Simulation summary

| formula | space group | system | functional | remark | interaction energy of the pair (negative for attraction) [eV] |
|---|---|---|---|---|---|
| Nb7B6S | P-1 | close pair | r²SCAN | doubtful | 0.048 |
| triclinic ReGe₅N₆O₃ | #1 | near pair | PBE0 | doubtful: it includes the strain energy of another functional's geometry | -0.958 |
| Ba2Ga4PSe7 | C222 | close pair | GGA-PBEsol | doubtful | -0.052 |
| W8Ge2GaSi13 | I4mm | close pair | r²SCAN | doubtful: the reference from which the result counts may be unsound | 0.145 |
| cubic Fe₈Al₇Pt intermetallic | #227 | distant dopant pair | GGA-PBEsol | doubtful: the cells may differ in a second way, such as a distortion that only some of them made, so their differences needn't come from the stated change | -0.174 |
| tetragonal LaTi₇Ni₄ intermetallic | #119 | mid pair | HISS | doubtful: it includes the strain energy of another functional's geometry | -0.756 |
| trigonal AgAu₅Zn₃Ga₆ intermetallic | #157 | mid pair | HSE | doubtful: it includes the strain energy of another functional's geometry | -0.023 |
| tetragonal Sr₃Hf₃HO₈ | #140 | mid pair | HSE | doubtful: it includes the strain energy of another functional's geometry | -0.549 |
| monoclinic tantalum bismuth sulfide (Ta₄BiS₇) | #8 | mid pair | HSE12s | doubtful: it includes the strain energy of another functional's geometry | 0.068 |
| orthorhombic Bi₆O₃GeS₅ | #67 | mid pair | DFT-LDA | doubtful: it includes the strain energy of another functional's geometry | -0.487 |
| Cd4GaP7 | P1 | far pair | r2SCAN+rVV10 | doubtful: it includes the strain energy of another functional's geometry | -0.260 |
| rhombohedral zinc tungsten nitride (ZnW₈N₉) | #160 | near pair | CHGNet 0.3.0 (machine-learned potential) | - | -0.146 |
| triclinic Ba₄BO₇ | #1 | mid pair | HSE | doubtful: it includes the strain energy of another functional's geometry | -0.848 |
| trigonal tantalum cadmium sulfide (Ta₅CdS₁₂) | #143 | distant dopant pair | HSE06+D3(BJ) | doubtful: it includes the strain energy of another functional's geometry | -1.233 |
| triclinic nickel platinum silicide (Ni₈PtSi₃) | #1 | near pair | r2SCAN+SOC | doubtful: it includes the strain energy of another functional's geometry | -0.145 |
| triclinic Ag₄Hg₂Sn₂S₅ClSe₂ | #1 | mid pair | r²SCAN | doubtful | -0.810 |
| TaNb7C4 | P-1 | far pair | HSE | doubtful: it includes the strain energy of another functional's geometry | 0.001 |
| triclinic Sc₁₄Hf₁₄Ir₁₉Pd₂ intermetallic | #1 | near pair | GGA-PBEsol | doubtful: the cells may differ in a second way, such as a distortion that only some of them made, so their differences needn't come from the stated change | -0.107 |
| trigonal Cd₉Se₃Te₅S | #143 | distant dopant pair | GGA-PBEsol | - | -0.033 |
| orthorhombic Sc₄B₇C | #25 | mid pair | SCAN | doubtful: it includes the strain energy of another functional's geometry | 0.131 |
| Pb4Hf2Ti2SeO11 | P1 | middle pair | PET-OMat-S (machine-learned potential) | - | -0.974 |
| monoclinic Au₂Ag₂GaSn₇ intermetallic | #8 | near pair | r²SCAN | doubtful | -0.085 |
| monoclinic BeAl₆P₂As₅ | #5 | near pair | HSE | doubtful: it includes the strain energy of another functional's geometry | 0.028 |
| Al11RhO18 | Cm | close pair | PET-OMat-S (machine-learned potential) | - | 0.003 |